DFT results

With DFT-r2SCAN, we obtain for Mg2RhGe2 in C2/m a unscreened plasma energy of free electrons of 4.71 eV, a least unscreened plasma energy over polarisations of 3.52 eV, a lowest plasmon of 16.09 eV, a plasmonic quality −ε1/ε2 at 633 nm of 0.03, a sunlight absorbed by an opaque piece of 42 % and a daylight through a 10 nm film of 30 %. Calculations on Sr3Rh7Ga2 in R-3m with DFT-r2SCAN yield a unscreened plasma energy of free electrons of 2.62 eV, a least unscreened plasma energy over polarisations of 2.04 eV, a lowest plasmon of 21.45 eV, a plasmonic quality −ε1/ε2 at 633 nm of 0.56, a sunlight absorbed by an opaque piece of 35 % and a daylight through a 10 nm film of 23 %. Calculations on SrNiCuIn in R3m with DFT-r2SCAN yield a unscreened plasma energy of free electrons of 5.34 eV, a least unscreened plasma energy over polarisations of 3.07 eV, a lowest plasmon of 10.86 eV, a plasmonic quality −ε1/ε2 at 633 nm of 0.48, a sunlight absorbed by an opaque piece of 39 % and a daylight through a 10 nm film of 45 %. Calculations on NaPbBi in Cmc2_1 with r2SCAN+rVV10 yield a unscreened plasma energy of free electrons of 3.02 eV, a least unscreened plasma energy over polarisations of 2.01 eV, a lowest plasmon of 11.70 eV, a sunlight absorbed by an opaque piece of 46 %, a daylight through a 10 nm film of 16 % and a width of hyperbolic range of 0.10 eV. Calculations on La2AgAu in Pmn21 with DFT-r2SCAN yield a unscreened plasma energy of free electrons of 2.52 eV, a least unscreened plasma energy over polarisations of 2.31 eV, a lowest plasmon of 11.05 eV, a plasmonic quality −ε1/ε2 at 633 nm of 0.60, a sunlight absorbed by an opaque piece of 39 % and a daylight through a 10 nm film of 39 %. With DFT-r2SCAN, we obtain for SmPtGe in Pnma a unscreened plasma energy of free electrons of 3.84 eV, a least unscreened plasma energy over polarisations of 3.36 eV, a lowest plasmon of 15.28 eV, a sunlight absorbed by an opaque piece of 50 %, a daylight through a 10 nm film of 35 % and a width of hyperbolic range of 0.00 eV. Calculations on Ba2Pd6ZnAs in C2/m with DFT-r2SCAN yield a unscreened plasma energy of free electrons of 2.30 eV, a least unscreened plasma energy over polarisations of 1.58 eV, a sunlight absorbed by an opaque piece of 49 %, a daylight through a 10 nm film of 24 %, a width of hyperbolic range of 0.00 eV and a mean interband ε2 from 800 to 2500 nm of 22. With DFT-r2SCAN, we obtain for LaScIr in P4/nmm a unscreened plasma energy of free electrons of 4.28 eV, a least unscreened plasma energy over polarisations of 3.81 eV, a lowest plasmon of 12.22 eV, a sunlight absorbed by an opaque piece of 47 %, a daylight through a 10 nm film of 35 % and a width of hyperbolic range of 0.00 eV. With r2SCAN+rVV10, we obtain for Sr2RhIrSi2 in P-4m2 a unscreened plasma energy of free electrons of 3.49 eV, a least unscreened plasma energy over polarisations of 3.19 eV, a lowest plasmon of 12.34 eV, a plasmonic quality −ε1/ε2 at 633 nm of 0.19, a sunlight absorbed by an opaque piece of 52 % and a daylight through a 10 nm film of 44 %. Calculations on Ca2AgAu in Amm2 with DFT-r2SCAN yield a unscreened plasma energy of free electrons of 4.76 eV, a least unscreened plasma energy over polarisations of 4.11 eV, a lowest plasmon of 8.15 eV, a plasmonic quality −ε1/ε2 at 633 nm of 0.50, a sunlight absorbed by an opaque piece of 33 % and a daylight through a 10 nm film of 41 %. Calculations on LiAcPt2Si2 in P-3m1 with DFT-r2SCAN yield a unscreened plasma energy of free electrons of 4.86 eV, a least unscreened plasma energy over polarisations of 4.40 eV, a lowest plasmon of 14.16 eV, a sunlight absorbed by an opaque piece of 44 %, a daylight through a 10 nm film of 31 % and a width of hyperbolic range of 0.00 eV. Calculations on BaPdCu in P-6m2 with DFT-r2SCAN yield a unscreened plasma energy of free electrons of 4.13 eV, a least unscreened plasma energy over polarisations of 2.91 eV, a lowest plasmon of 6.55 eV, an interband onset of 0.39 eV, a sunlight absorbed by an opaque piece of 54 % and a daylight through a 10 nm film of 33 %.